crystal	symmetry	theory	result
tetragonal Ni$_3$RhPt$_4$	I4/mmm	r2SCAN meta-GGA	first-neighbor distance r(Ni–Pt) 2.61 Å; first-neighbor distance r(Ni–Rh) 2.70 Å
orthorhombic Y$_5$Pd$_6$In$_{11}$	Cmmm	r2SCAN meta-GGA	first-neighbor distance r(Pd–In) 2.64 Å; first-neighbor distance r(Y–Pd) 2.90 Å; first-neighbor distance r(Y–In) 3.16 Å
monoclinic ordered Ba$_{0.5}$Sr$_{2.5}$Ga$_2$	C2/m	r2SCAN meta-GGA	first-neighbor distance r(Sr–Ga) 3.22 Å; first-neighbor distance r(Ba–Ga) 3.40 Å
orthorhombic Ta$_3$Si	Pnma	r2SCAN meta-GGA	first-neighbor distance r(Ta–Si) 2.58 Å